Simulation summary

When the 36 Ga atoms in gallium zinc oxide (amorphous, 1 Ga per 1 Zn) (defect-free, quenched sample 2) is calculated with LAK on r2SCAN geometries (remark: such values missed their lab check; a learned potential made the glass), the average magnitude of the ⁷¹Ga quadrupole coupling constant C_Q over all Ga atoms is 16.9 MHz, the average magnitude of C_Q(⁷¹Ga) for the 27 Ga atoms bonded to 4 O is 16.0 MHz and the average magnitude of C_Q(⁷¹Ga) for the 9 Ga atoms bonded to 5 O is 19.5 MHz.